First-principles data

titanium disilicide [Fddd, no. 70], jump of one host Si atom into a neighboring Si vacancy, d = 2.52 Å, Δr = (0.25, 0.07, 0.25) in fractional coordinates, a < b < c setting / RPBE (remark: not checked against measurements) / energy barrier: 0.67 eV
B at the Cu/TiN coincidence phase boundary with (111) planes facing each other and N-terminated TiN, 1 solute per 0.66 nm², 4:3 surface unit cell match, twist angle 30°, TiN strain -2.4% and -2.4% / DFT (r2SCAN) (remark: this method missed its lab check; an idealized interface, with no sites tried inside the TiN) / Rice-Wang change in the work of separation per solute atom (negative if embrittling) (solute on the TiN fracture surface): -2.10 eV / change in the work of separation per area (solute on the TiN fracture surface): -0.51 J/m²
Si_ad on free-standing ML h-BN / hybrid DFT (HSE06) / most stable charge with Fermi level in mid gap: 0.00 e / highest stable charge: 1 e / lowest stable charge: -1 e
Rh_6 cluster on a 1T-SnS$_{2}$ monolayer, without surface reaction / HSE06+D3(BJ)//r²SCAN+rVV10 (remark: the same calculation in r2SCAN+rVV10 missed its lab check; a larger cell may hold a lower, longer shape; rests on an intact structure that is metastable against reacting with the surface; the flat form isn't level) / energy of the heaped or upright form less the flat-lying form: -0.47 eV
Ni substituting for one Al atom in the top layer of Al/Ir-terminated IrAl(110) / rev-vdW-DF2 / height of Ni above the clean surface's top atoms: -0.11 Å / displacement of Ni from the lattice site: 0.11 Å / distance from Ni to the nearest Ir: 2.61 Å / distance from Ni to the nearest Al: 2.96 Å / Bader charge of Ni: 0.15 e / largest displacement of a host atom: 0.06 Å
aqueous-phase reaction of water with SiH$_{3}$–OSiH$_{3}$ (hydrogen silsesquioxane cluster model) that breaks the Si–O bond, microsolvated by 3 additional waters, in pure water, associative channel / r²SCAN-D4/SMD//B3LYP-D4 (remark: this method missed its lab check) / Gibbs energy barrier at 25 °C (largest rise from the reactants or any minimum reached first): 73.2 kJ/mol / log10 of the Eyring rate per bond in s⁻¹ (25 °C, in pure water): 0.0
SiIOC(CH$_{3}$)(CHC(CH$_{3}$)(O)) surface species on Si-terminated CoSi$_{2}$(111) / r²SCAN+rVV10//rev-vdW-DF2 (remark: the same calculation in rev-vdW-DF2 missed its lab check) / formation energy (against CH4(g), H2O(g), SiH4(g), HI(g) and H2(g)): 2.63 eV
bare W(110) slab, reaction Mo(CO)6 → Mo(CO)6* (between the inhibitors) at a full inhibitor layer of isopropanol (bound by iPrOH → C3H7O* + ½ H2; 4.0 per nm²), less one molecule per cell,, 1.48 nm² periodic slab model / optB88-vdW//r²SCAN+rVV10 (remark: not checked against measurements; the inhibitors move aside, over an unknown barrier) / reaction energy (from the separated reactants to the adsorbed products): -3.61 eV
rutile germanium dioxide, Si$_\text{O}$ / DD-RSH-CAM / distance from the Si atom to its nearest neighbour, O (charge +4): 1.71 Å / displacement of the Si atom from the lattice site (charge +4): 1.48 Å / distance from the Si atom to its nearest neighbour, O (charge +2): 1.75 Å / displacement of the Si atom from the lattice site (charge +2): 1.40 Å / distance from the Si atom to its nearest neighbour, O (charge 0): 1.81 Å / displacement of the Si atom from the lattice site (charge 0): 1.18 Å
polar HfO$_{2}$ (Pca2_1, No. 29) with 12.5% overall cation-site Al occupancy built up by successively filling adjacent cation layers parallel to the bc plane and 3.12% of the O positions left empty to compensate, free of stress, Hf$_{28}$Al$_{4}$O$_{62}$ per cell, coherent 180° polarization switching through the tetragonal (t) phase / DFT (PBEsol) (remark: the same calculation in r2SCAN+rVV10 missed its lab check; the tetragonal structure is distorted; real films switch at far lower fields) / intrinsic coercive field from the path's steepest slope (forward): 18.8 MV/cm / intrinsic coercive field from the path's steepest slope (backward): 34.1 MV/cm
β-silicon nitride [P6$_{3}$/m, no. 176], Sb$_\text{Si}$, charge 0, spin 1/2, about Cs symmetry, nucleus: N with 3 Si at 1.75 Å, 2.92 Å from the atom with the most spin / r²SCAN on HSE06 geometries (remark: this charge is never the stable one; in a test radical the isotropic part was over 25% off the all-electron value) / isotropic ¹⁴N hyperfine coupling a: 8.65 MHz / axial ¹⁴N hyperfine coupling b (A∥ = a + 2b): 1.67 MHz
the reaction Zn(dmap)* → Zn* + dmap* on Ni(111), dmap: 1-dimethylamino-2-propoxide / rev-vdW-DF2 / Zn-N distance in the transition state (breaking bond): 3.04 Å / magnitude of the transition state's imaginary frequency (rigid slab): 67 cm-1 / net Bader charge on the adsorbate in the transition state: -0.28 e / zero-point correction to the forward barrier: -0.05 eV